Calculated properties

kinetic Monte Carlo on BEEF-vdW (VASP) run on O on Nb(110) exposed to 300 L O2 at 600 K finished: oxygen coverage = 1 ML
kinetic Monte Carlo on r2SCAN (VASP) run on oxygen on Zr(0001), after 103 L of O2 at 400 K finished: oxygen coverage = 0.78 ML
kinetic Monte Carlo on the mean of r2SCAN and BEEF-vdW run on O adsorbed on monolayer Rh on Ir(111) after exposure to 10 L of O2 at 450 K finished: oxygen coverage = 0.41 ML
kinetic Monte Carlo on the mean of r2SCAN and BEEF-vdW run on O adsorbed on monolayer Pd on Ru(0001) after exposure to 30 L of O2 at 200 K finished: oxygen coverage = 0.00 ML
kinetic Monte Carlo on r2SCAN (VASP) run on O adsorbed on monolayer Rh on Ru(0001) after exposure to 1 L of O2 at 700 K finished: oxygen coverage = 0.04 ML
kinetic Monte Carlo on the mean of r2SCAN and BEEF-vdW run on O on Ni(111) exposed to 10 L O2 at 300 K (remark: a bulk oxide is more stable) finished: oxygen coverage = 0.40 ML
kinetic Monte Carlo on PET-MAD (a learned potential) run on O on Ru(0001) exposed to 1000 L O2 at 250 K finished: oxygen coverage = 0.91 ML
kinetic Monte Carlo on BEEF-vdW (VASP, hop ceiling: 0.1) run on oxygen on Co(0001), after 30 L of O2 at 400 K finished: oxygen coverage = 0.34 ML
kinetic Monte Carlo on PET-MAD (a learned potential) run on O on Ti(0001) exposed to 300 L O2 at 600 K finished: oxygen coverage = 0.68 ML
kinetic Monte Carlo on the mean of r2SCAN and BEEF-vdW run on O adsorbed on monolayer Mo on W(110) after exposure to 3 L of O2 at 300 K finished: oxygen coverage = 0.35 ML
kinetic Monte Carlo on BEEF-vdW (VASP) run on O adsorbed on monolayer Pt on Ir(111) after exposure to 30 L of O2 at 200 K finished: oxygen coverage = 0.00 ML
kinetic Monte Carlo on BEEF-vdW (VASP) run on O adsorbed on monolayer Pd on Pt(111) after exposure to 1 L of O2 at 700 K finished: oxygen coverage = 0.00 ML
kinetic Monte Carlo on r2SCAN (our DFT code) run on O on W(110) exposed to 10 L O2 at 300 K finished: oxygen coverage = 0.26 ML
kinetic Monte Carlo on the mean of r2SCAN and BEEF-vdW run on O on Pd(111) exposed to 10 L O2 at 450 K finished: oxygen coverage = 0.04 ML
kinetic Monte Carlo on the mean of r2SCAN and BEEF-vdW run on oxygen on a monolayer of Pt on Ru(0001), after 1 L of O2 at 700 K finished: oxygen coverage = 0.00 ML